Computed values

r²SCAN+rVV10 run on initially bare Si-Co-Si-trilayer-terminated CoSi2(111) after adsorption of 3.6 I per nm², lateral cell area of 1.10 nm² finished: n_bb,broken per simulation cell = 0
r²SCAN+rVV10 run on N-covered Ag(111) at a coverage of 6.9 N atoms/nm², starting from the clean surface, lateral cell area of 0.86 nm² (remark: a rebuilt layer, which a real surface needn't reach) finished: n_bb,broken per simulation cell = 12
r²SCAN+rVV10 run on monolayer MoS2 with 2.9 × 10¹⁴ cm⁻² of adsorbed hydrogen, lateral cell area of 1.40 nm² (remark: a rebuilt layer, which a real surface needn't reach) finished: n_bb,broken per simulation cell = 3
r²SCAN+rVV10 run on O-covered InP(110) at a coverage of 0.7 O atoms/nm², starting from the clean surface, lateral cell area of 1.47 nm² (remark: this coverage is unstable against its neighbours, or a lower structure was missed) finished: n_bb,broken per simulation cell = 0